crystal, space group, system, theory, remark, result
fluorinated monoclinic HfO2(001) surface with 7.6 bridging F atoms per nm², -, "intact adsorbed aniline, adsorbed at an areal density of 0.95/nm²", r2SCAN on r2SCAN+rVV10 geometries, "one of several forms of this termination; the surface is metastable, as it has a lower form", adsorbate-induced VL shift vs. the surface before adsorption -0.77 eV
BN in the cubic F-43m structure with 3.12% of the N atoms replaced by O (2.7×10²¹ cm⁻³), -, "neutral dopants arranged periodically, fixed undoped r2SCAN cell, without spin-orbit interaction", HSE06 on r2SCAN geometries, not checked against measurements, conduction band edge shift ΔEc on doping (lowest split level) -0.801 eV; Bloch spectral weight of the lowest-lying level of the split CB edge 31 %; shift of the second-lowest split CBM level upon doping 0.056 eV; spectral weight of the second-lowest CBM-derived level 67 %
Ru(0001) (clean), -, "band of the symmetric C-H stretch of CH3 bonded to Pt (3 modes per cell) at the reacting site after the step Pt(MeCp)Me3 → C9H15Pt* + H* (Pt(MeCp)Me3 dissociates at a C-H bond of the ring's methyl), 1.0 nm² per periodic cell", r2SCAN+rVV10, not checked against measurements; the product may have lower forms, infrared band strength per cell for out-of-plane polarisation 22 km/mol
Pbcn Hf0.5Zr0.5O2 (011) slab in vacuum (8 cation layers), -, "indices in the a, b, c = 4.9, 5.7, 5.2 Å setting, Hf/Zr alternating plane by plane, after adsorption of 2 H2O per side per 38 Å² cell", r2SCAN+rVV10, not checked against measurements; it may have no barrier to the lower form; sensitive to the arrangement of H; only metastable, "out-of-plane distance between metal-ion layers 7 and 8, numbered from the termination with the higher vacuum level 1.801 Å"
amorphous-phase La2O3, -, "reaction La-O + H2 → La-H + H-O of one molecule with one La-O bond, one 2.44 Å bond, chosen for its low-lying saddle point, between the attacked La (bonded to 6 O) and the leaving O (bonded to 4 La, at 90°, 119° and 137° to the bond)", r2SCAN+rVV10, this method missed its lab check on reaction energies; a learned potential made the glass; other bonds change too; the search is unsure in glasses with a metal; the attacked bond doesn't fully break, G(products) − G(reactants) at 25 °C with each gas at 1 bar 0.26 eV; G(products) − G(reactants) at 400 °C with each gas at 1 bar 0.76 eV; G(products) − G(reactants) at 900 °C with each gas at 1 bar 1.41 eV
the gas-phase oxidative addition RhCl3 + GeH4 → RhH(GeH3)Cl3, -, -, ωB97X-D3(BJ), a ground state's spin is unsure, "ΔS‡ (298 K, 1 bar, singlet path, relative to separated reactants) -149.9 J/(mol K); ΔZPE‡ (singlet path, relative to separated reactants) 8.3 kJ mol⁻¹"
"bare Ge(111), with adatoms and rest atoms (2×2)", -, "etch step CH3Cl(g) → CH3 (on 1 Ge) + Cl (on 1 Ge) (CH3Cl breaking its C-Cl bond), A_cell = 1.66 nm²", transition-state theory on RPBE//r2SCAN+rVV10, not checked against measurements, "log₁₀[r(1 Torr, 25 °C)/s⁻¹] for reaction from the gas phase (r per free site) -13.1; log₁₀[r(1 Torr, 250 °C)/s⁻¹] for reaction from the gas phase (r per free site) -6.5; log₁₀[r(1 Torr, 600 °C)/s⁻¹] for reaction from the gas phase (r per free site) -2.8"
ZnSe, -, "Au-on-Zn substitution (Au_Zn), spin-polarized, total moment 1 μB at charge state 0 and 0 μB at charge state -1", r²SCAN, such values missed their lab check, 0 K emission peak width (FWHM) for capture of a CBM electron by the 0 charge state 0.13 eV; free-to-bound emission linewidth at 0 K (hole capture in charge state -1) 0.12 eV
ordered Mg0.25Zn0.75Se, #215, "Te-on-Se substitution (Te_Se), ordered alloy", DD-RSH-CAM, a charge may not be stable, ε(0/2+) − Ev 0.21 eV; Ec − ε(0/2+) 3.16 eV
the gas-phase ion-pair formation e⁻ + ZrCl3(hmds) → ZrCl2(hmds)⁺ (rearranged) + Cl⁻ + e⁻, -, hmds: bis(trimethylsilyl)amido, r2SCAN-D4//ωB97X-D3(BJ), not checked against measurements, 0 K thermochemical limit for the reaction 7.01 eV
dissociation of adsorbed cyclo[CCH(O)CHCHCH] into cyclo[CCHCHCHCH]* and O* on Cu(111), -, -, RPBE//rev-vdW-DF2, not checked against measurements, ΔEr (each adsorbed species calculated separately) 0.08 eV
"Ni adatom on monolayer WS2, biaxial tensile strain ε = 1.5%, single-adatom limit", -, -, r2SCAN+rVV10, this method missed its lab check on metal adatoms, adsorption energy relative to the free atom (negative = bound) -3.045 eV
bixbyite Y2O3, -, "Ge-Zr pair (Ge_Y–Zr_Y), most favourable atomic arrangement for each defect charge", DD-r2SCAN, not checked against measurements, minimum principal component of the elastic dipole tensor for q = 0 (positive = expansive) -8.1 eV; second-largest principal component of the elastic dipole tensor for charge state 0 (positive if the defect expands the lattice) -1.4 eV; largest eigenvalue of the defect force-dipole tensor at charge 0 (positive when the defect expands the lattice) 0.1 eV
gaseous Ta(NEt)Cl3, -, name: trichloro(ethylimido)tantalum, G0W0@ωB97X-D3(BJ)//ωB97X-D3(BJ), not checked against measurements, "ionisation energy of occupied level 1, counted from the highest, degenerate levels grouped 10.1 eV; ionisation energy of occupied level 2, counted from the highest, degenerate levels grouped 11.8 eV; ionisation energy of occupied level 3, counted from the highest, degenerate levels grouped 12.3 eV; ionisation energy of occupied level 4, counted from the highest, degenerate levels grouped 12.9 eV; ionisation energy of occupied level 5, counted from the highest, degenerate levels grouped 13.5 eV; ionisation energy of occupied level 6, counted from the highest, degenerate levels grouped 13.6 eV"
amorphous In-Ga-Zn-O (In:Ga:Zn = 2:1:2), -, "Zn atom (bonded to 4 O; 3.98 Å from the defect) at an O vacancy (charge +2; the missing O was bonded to 1 In, 1 Ga and 1 Zn; nearest metals Ga at 1.9 Å, Zn at 2.0 Å, In at 2.6 Å, Ga at 3.3 Å and Ga at 3.3 Å)", r²SCAN, "not checked against measurements; a learned potential made the glass; includes a lasting rearrangement of the glass; without the cell's charged background, about 0.2 eV higher per unit of positive charge; with the core hole its sign may differ", initial-state contribution to the Zn 1s binding energy shift from the average over Zn atoms in the defect-free film -0.14 eV; initial-state Zn 1s core-level binding energy shift relative to the same atom in the defect-free structure 0.01 eV
[Sb(H3SiO4)2(OH)(H2O)]⁰(aq), -, "seesaw, singlet, ligand bound by 2 O, protonated at O ×6; ligand, in any protonation state: silicate", ωB97M-V/SMD//B3LYP-D4 with no outer waters, -, lowest antimony–ligand O Wiberg bond order 0.59; WBI_max(Sb–O_ligand) 0.62; Wiberg index for the antimony–hydroxide bond 0.67; WBI for the Sb–O_water bond 0.16
"aqueous conversion of [Sn(C6H4O7)(H2O)]²⁻ (distorted seesaw, singlet, ligand bound by 1 alcohol O and 2 carboxyl O) to [Sn(C6H5O7)(OH)]²⁻ (seesaw, singlet, ligand bound by 1 alcohol OH and 2 carboxyl O, protonated at coordinated alcohol O)", -, "balanced by liquid water; ligand, in any protonation state: citrate", LC-ωPBE-D3(BJ)/SMD//B3LYP-D4 with no outer waters, not checked against measurements, "standard Gibbs energy change (ΔG°, 25 °C) 23.1 kJ mol⁻¹"
"AlH2(2,4-pentanedionate) on RuAl(110) with Al/Ru termination", -, acac: acetylacetonate, detailed balance with unit sticking on RPBE//rev-vdW-DF2, the same calculation in rev-vdW-DF2 missed its lab check on binding energies, log₁₀ of the desorption rate coefficient in s⁻¹ at 200 °C -12.1; log₁₀ of the desorption rate coefficient in s⁻¹ at 300 °C -6.9; log₁₀ of the desorption rate coefficient in s⁻¹ at 400 °C -3.3
As vacancy–O complex in the interface region of Al2O3 on the As-terminated (001) surface of GaAs, -, "depth 0.7 Å in the GaAs, upper As-terminated (001) face against Al2O3, interface 1", r²SCAN, one site in one model; the defect moves or rebonds away from this site; includes a wider rearrangement of the stack; not checked against measurements, energy required to remove the O atom to a free neutral atom at fixed defect charge +1 8.53 eV; energy required to remove the O atom to a free neutral atom at fixed defect charge 0 7.78 eV; energy released on binding a free O atom when EF lies at the top of the GaAs valence band 8.31 eV
the reaction Al(acac)* → Al* + acac* on Al/Cu-terminated θ-CuAl2(101), -, acac: acetylacetonate, r2SCAN+rVV10//rev-vdW-DF2, the same calculation in rev-vdW-DF2 missed its lab check; DFT didn't follow the whole path, barrier height from the adsorbed reactant to the transition state 0.98 eV
MgO, Fm-3m, "Ti on Mg's site, charge +1, spin 1/2, about D4h symmetry, nucleus: Ti with 6 O at 2.01 to 2.09 Å, part of the defect and with the most spin", HSE06, -, spin density integrated over the atom's Voronoi cell 0.889 electrons; s-orbital spin population in the atom's PAW sphere 0.006 electrons; p-orbital spin population in the atom's PAW sphere 0.007 electrons; d-projected spin magnetization within the atom's PAW sphere 0.862 electrons
"V_O filled by one H in amorphous In-W-O, In:W = 5:1", -, -, HISS, a learned potential made the glass; not checked against measurements; only 6 of 12 sites gave a value, "standard deviation over sites of the reaction energy per H for filling the vacancy from H2 gas, charge state +2 empty and +1 filled, Fermi level at the CBM 0.33 eV"
reaction MoH2Cp2* + H* → MoHCp2* + H2* on Mo/N-terminated β-Mo2N(001), -, -, rev-vdW-DF2, "this method puts whole depositions too far uphill; an adsorbate's ring lies on the surface, and has nearly left its metal", ΔEr (each adsorbed species calculated separately) 0.61 eV
a shorted capacitor of polar (Pca21) ZrO2 (111) between Ru(0001) electrodes, -, "6 cation planes thick, hcp Ru strained to fit the film, abrupt single-domain model, polarization counted from cubic fluorite, with 1/2 O removed for each outermost cation at its top interface", LDA on r2SCAN+rVV10 geometries, "not checked against measurements; such voltages were far off in lab checks, mostly with the wrong sign", "built-in potential Vbi (n-type Schottky barrier at the top electrode minus that at the bottom, at D = 0) -0.23 V"
(101)-oriented alpha-cristobalite SiO2 with 4.9 Q3 Si-OH surface sites per nm², -, "band of the bend of OH bonded to Ir and Si (one mode per cell) at the reacting site after the step O-H* + Ir(EtCp)(cod) → O-Ir(cod)* + EtCpH (cod = 1,5-cyclooctadiene), 1.6 nm² per periodic cell", r2SCAN+rVV10, such values missed their lab check in r2SCAN+rVV10; the product may have lower forms, harm. freq. 1051 cm^-1
"third transition state, HF2⁻(aq) cleavage of Si-Si in SiF3-Si(OH)3 (cluster model of Si)", -, "3 further explicit waters, etchant at 1 mol/L, associative path; at this point: Si-Si breaks", ωB97M-V/SMD//B3LYP-D4, -, WBI(Si–Si_leaving) 0.07; net atomic charge of the silicon centre from intrinsic atomic orbitals 2.07 e; charge of the departing Si atom in the intrinsic atomic orbital basis 0.87 e
reaction Ti(CH3CH(CH3)O)4* → Ti(CH3CH(CH3)O)3* + CH3CH(CH3)O* on Si-terminated C54-TiSi2(111) precovered with 4.4 I per nm², -, slab cell with a surface area of 1.82 nm², rev-vdW-DF2, "this method missed its lab check on clean surfaces' barriers; the surface itself rearranges; the layer rearranges into a higher form than its reference, and a lower one may exist; only an estimate, as no saddle converged; it binds differently on the clean surface", "TS energy shift, covered minus clean surface, gas-referenced 0.49 eV"
ScAl, #221, "suspended 0.76 nm diameter [100]-oriented nanowire, modeled as a periodic Al4Sc4 cell of 8 atoms", r²SCAN, "not checked against measurements; magnetic here, unlike the bulk, perhaps spuriously", energy per atom relative to the bulk crystal at 0 K 1.002 eV/atom; excess energy normalized by the nominal surface area at 0 K 1.59 J/m^2
Mo, #229, "random substitution of molybdenum by ruthenium, 3.0 defects per 100 lattice sites", PBEsol, -, "rms displacement u_rms of atoms from their lattice sites 0.02 Å; largest principal strain against the equal-volume perfect lattice in any cell, good to 2 points 0.2 %"
amorphous Ga-Zn oxide (Ga:Zn = 2:1), -, "O atom (neighbours Ga at 1.84 Å (which has 4 O), Ga at 1.89 Å (3 O), Zn at 2.05 Å (4 O); 2.44 Å from the defect) at an O vacancy (charge 0; the missing O was bonded to 2 Ga and 1 Zn; nearest metals Ga at 1.4 Å, Ga at 1.7 Å, Zn at 2.1 Å, Ga at 3.5 Å and Ga at 3.8 Å), 1 eV broadening, energy scale calibrated to ZnO's measured peak", r2SCAN with a full core hole, not checked against measurements; a learned potential made the glass, "oxygen K-edge photoabsorption cross section at peak 1 of 3 1.20 Mb; X-ray absorption cross-section σ at the 2nd of 3 O K-edge peaks 0.83 Mb; O K-edge XAS peak height (absolute cross section, 3rd of 3 peaks) 0.53 Mb"
cubic BAs, F-43m, "Cl on As's site, charge +2", r²SCAN, -, off-center displacement of Cl 0.11 Å
RuAl(110)/FE-Hf0.5Zr0.5O2(001) (Pca2_1)/RuAl(110) junction at zero bias (short circuit), -, "8 cation planes thick, ordered alloy, CsCl-type RuAl strained to fit the film, abrupt single-domain model, polarization counted from cubic fluorite, with 1 O removed for each outermost cation at its top interface, polarized away from the top interface, at the interface that the polarization points away from", r2SCAN+rVV10, not checked against measurements, d_int (last cation plane of the film to first plane of the electrode) 2.46 Å; buckling of the first electrode layer 0.28 Å; areal Bader charge density of the nearer half of the electrode -4.49 e/nm²